Computed values

Crystal & Symmetry & Case & Method & Remark & Lowest-formation-energy charge state in the dislocation core, E_F at midgap [e] & Lowest-formation-energy charge state in the bulk crystal, E_F at midgap [e] & Charge transition level ε(+1/-1) at the dislocation core, relative to the bulk VBM [eV] & Fermi level above the bulk VBM at which the defect in the bulk changes between charge states 0 and -1 [eV] \\
\hline
silicon carbide & No. 216 & Sc_Si at the Si core of the 30° Shockley partial dislocation, Burgers vector 1/6⟨112⟩, line along ⟨110⟩, glide plane (111), core structure: glide set, with its core atoms paired along the line, one defect per 12.3 Å of line & HSE06 on r²SCAN geometries & not checked against measurements & 1 & -1 & 1.42 & 0.57 \\